Computed values

When the (100) surface of tetragonal Sc3SiN [P4/mbm] (9.1 Å film) is calculated with HSE06, the theoretical band gap is 0.00 eV.
We ran PBEsol on the (10-10) surface of trigonal Nb6C5N [P-31m] (9.2 Å film) and found that its density of states within about 0.2 eV of the Fermi level is 0.594 states/eV per atom.
We ran HSE06 on the (001) surface of orthorhombic FeMnB3 [Cmcm] (7.4 Å film) and found that its magnetic moment is 1.02 μB per atom.
We ran PET-OMAD-S (machine-learned potential) on tetragonal SnPd5Y [P4/mmm] and found that its bulk modulus is 135 GPa.
When an Al dopant on a Si site (next to 3 Hf, 1 Si and 5 Ti) in monoclinic Ti3Hf2Si4 [P21/c] (12.5% Al) is calculated with HSE06, the density of states within about 0.4 eV of the Fermi level is 0.481 states/eV per atom.
When a neutral S-on-Mo antisite in a sheet of WMoS4 (24-atom cell) is calculated with LDA, the electron affinity is 5.14 eV.
We ran PBEsol on the (101) surface of tetragonal Pd2Ca3 [P4/mbm] (14.5 Å film) and found that its surface energy is 0.92 J/m².
We ran r2SCAN+D3(BJ) on trigonal SnCu2P2 [P-3m1] and found that its density of states within about 0.2 eV of the Fermi level is 0.399 states/eV per atom.